Calculated properties

[r²SCAN] TeSe3O9 [Cc]: hydrostatic pressure coefficient of the energy gap = -15.4 meV/GPa, theoretical band-gap deformation potential dE_g/d ln V = 0.31 eV, theoretical direct-gap volume deformation potential a_V = -0.27 eV, bulk modulus = 20.0 GPa
[r2SCAN+rVV10 shifted to the HSE06 gap] CsKIBr [R3m]: absorption threshold for vertical transitions at α = 1 μm⁻¹ = 4.96 eV, theoretical absorption onset relative to the band gap = 0.06 eV, absorption threshold for vertical transitions at α = 10 μm⁻¹ = 5.75 eV, α_direct at λ = 589 nm = 0.00 per μm, ideal solar cell efficiency η (thickness L = 0.5 μm, direct absorption) = 0.0 %
[r²SCAN] ScHf3Al8 [P3m1]: imaginary part of the interband dielectric function at 0.5 eV = 55, imaginary part of the interband dielectric function at 0.75 eV = 50, imaginary part of the interband dielectric function at 1 eV = 45, imaginary part of the interband dielectric function at 1.25 eV = 41, imaginary part of the interband dielectric function at 1.5 eV = 31, imaginary part of the interband dielectric function at 2 eV = 26
[r2SCAN+rVV10] La₂PI₂ [P-3m1]: E_F-referenced center of mass of the occupied I 5p partial DOS = -3.82 eV